Computed values

Task: estimate the DFT (r2SCAN) result for the titanium zirconium oxide TiZrO (space group P3m1).
Answer: density of states within about 0.4 eV of the Fermi level 0.372 states/eV per atom, shear modulus (Hill average) 103.0 GPa, Young's modulus (Hill average) 259.1 GPa, elastic constant C11 321.1 GPa, elastic constant C12 86.39 GPa and elastic constant C13 118.9 GPa

Task: estimate the DFT (r2SCAN) result for substitutional In on the Al site (InAl) in hafnium aluminum nitride Hf3AlN (space group Cmcm) (1 out of 6).
Answer: density of states within about 0.4 eV of the Fermi level 0.459 states/eV per atom